Computed values

r2SCAN run on InGaZnO4 in the amorphous phase, Zn atom (bonded to 4 O at 1.91 to 2.11 Å), quenched, defect-free, sample ID 5 (remark: such values missed their lab check; a learned potential made the glass) finished: ⁶⁷Zn NQCC (C_Q) = 24.2 MHz, asymmetry parameter of the nuclear quadrupole interaction = 0.58